Formula; Symmetry; Functional; Remark; Result
BaAl3Si; I4mm; DFT (r2SCAN); -; "G 38 GPa; tensile modulus 95 GPa"
LaPu2O6; P-3m1; DFT (r2SCAN); the magnetic order is undecided; net magnetization 0.78 μB per atom